First-principles data

Formula; Space group; Method; low-frequency dielectric constant
tetragonal iron gallium sulfide (FeGa₂S₄); #121; r2SCAN and HSE06; 8.2